Calculated properties

Compound & Space group & Theory & Remark & Theoretical energy band gap [eV] & experiment \\
\hline
SnTa$_{2}$O$_{6}$ & P4 & HSE06 & - & 3.2 & - \\
Hf$_{4}$TiSn$_{3}$O$_{16}$ & Immm & r2SCAN & - & 2.6 & - \\
CuSn4Se4I & P3m1 & HSEsol & - & 0.6 & - \\
cadmium titanate & Pmc2$_{1}$ & r2SCANh & - & 3.7 & CdTiO3 (phase not stated): band gap 2.8 eV \\
NH4Cl & R3m & HSE06 & - & 6.3 & - \\
In2TeSe4 & I4/m & G0W0 with spin-orbit coupling & - & 2.3 & - \\
AgPb$_{2}$Mg$_{2}$V$_{3}$O$_{12}$ & I4$_{1}$/acd & r2SCAN+U & - & 2.6 & - \\
BaYTiN$_{3}$ & C2/c & HSEsol & - & 2.3 & - \\
Cs$_{2}$In$_{2}$O$_{3}$ & P2$_{1}$3 & HSE06 & - & 3.6 & - \\
BaPbSn$_{2}$O$_{6}$ & R3 & DD-r2SCANH with spin-orbit coupling & - & 3.5 & - \\
rhombohedral potassium niobate & R3m & HSE06 & - & 3.7 & - \\
Fe2Se3S & Pmn21 & HSE06 & - & 1.7 & - \\
Zn$_{2}$In$_{2}$RhVO$_{9}$ & C2/m & HSE06 & - & 1.2 & - \\
InGaSe$_{3}$ & R3m & evGW0 & - & 1.5 & - \\
La3Bi2ThHO3 & Pmm2 & HSE06 & without spin-orbit coupling & 0.2 & - \\
BaLaScZrO6 & P21 & HSE06 & - & 5.5 & - \\
Y$_{2}$NiS & Cmcm & r2SCAN & - & 0.0 & - \\
GaGe$_{6}$As & I$\bar{4}$2m & HSE06 & - & 0.6 & - \\
MoBO3 & R-3c & r2SCANh & - & 2.9 & - \\
ReAsSe & Pmn21 & r2SCAN+rVV10 & without spin-orbit coupling & 0.0 & - \\
TiSnCl6 & R3 & r2SCAN+rVV10 & - & 1.2 & - \\
BeGa2SnAs4 & I-42m & HSE06 & - & 1.5 & - \\
ordered Sr$_{0.5}$Ca$_{0.5}$PbO$_{3}$ & R3 & HSE06 & - & 2.9 & - \\
ScSe$_{2}$ & C2/m & evGW0 & - & 1.5 & - \\
NaPrCd$_{2}$S$_{4}$ & P$\bar{3}$m1 & HSE06 & 4f levels left out & 2.7 & - \\
β-hafnium molybdate & - & HSE06 & - & 4.4 & - \\
SrPb$_{2}$Ge$_{2}$O$_{7}$ & R$\bar{3}$c & HSE06 & - & 4.5 & - \\
Ca$_{2}$LaBiGe$_{2}$O$_{9}$ & P2$_{1}$/c & r2SCAN & - & 3.5 & - \\
Li$_{3}$Cu$_{3}$SeS$_{2}$ & Cmcm & HSE06 & - & 2.0 & - \\
BaSc$_{2}$Si$_{2}$O$_{8}$ & R$\bar{3}$ & HSE06 & - & 4.6 & - \\
AgBiTi$_{2}$O$_{6}$ & R3 & optB86b-vdW & - & 2.0 & - \\
MgTiMoO$_{6}$ & R3 & r2SCANh & - & 3.8 & - \\